First-principles data

compound	symmetry	functional	E_form [eV per atom]
Cs2Zr9C6Bi2Te2	R-3	PBEsol	-0.84
InAsS	No. 156	optB86b-vdW	-0.33
As2S9	R32	r2SCAN	-0.03
Hf3Zr3O10Se2	No. 7	r2SCAN+rVV10	-3.43
GaAlSe3	No. 164	r2SCAN+rVV10	-0.82
In7Ga5O18	No. 8	r2SCAN	-1.93
Na3Sr2TaO6	No. 12	r2SCAN	-2.65
TaW2In	P4/nmm	r2SCAN+rVV10	0.12
Pd13Te3	No. 227	r2SCAN	-0.22
La2MgHfO6	No. 14	r2SCAN	-3.63
Ag7GeS6	No. 198	r2SCAN	-0.20
AcTaO4	No. 36	HSE06	-3.36